First-principles data

Task: estimate the DFT-PBE result for the (110) surface of B2 CoFe (Pm-3m, #221) (7.9 Å film) (remark: doubtful: it includes the strain energy of another functional's geometry).
Answer: E_surf 2.61 J/m2